Task: estimate the PBEsol on HSE06 geometries result for Sn on La's site in hexagonal La2O3 (P-3m1) (charge 0, spin 1/2, about C3v symmetry, nucleus: La with 7 O at 2.35 to 2.71 Å, 3.63 Å from the atom with the most spin, mean of 3 alike) (remark: this charge is never the stable one; the isotropic part lacks core polarization).
Answer: isotropic ¹³⁹La hyperfine coupling a 12.7 MHz and axial ¹³⁹La hyperfine coupling b (A∥ = a + 2b) 0.61 MHz